Simulation summary

HISS+SOC predicts that Cu$_6$Si [R$\bar{3}$m] has a cell volume per atom of 12 Å^3/atom.
PBEsol predicts that As$_3$Fe$_5$Sb [Imm2] (under +4.5% shear between [001] and [100]) has a net magnetic moment μ of 0.8 Bohr magnetons per atom.
r2SCAN predicts that CoIrTi$_2$ [R$\bar{3}$m] has an enthalpy of formation of -0.7 eV atom⁻¹.
LDA gives S$_2$Sb$_2$Se [Immm] an enthalpy of formation of -0.3 eV atom⁻¹.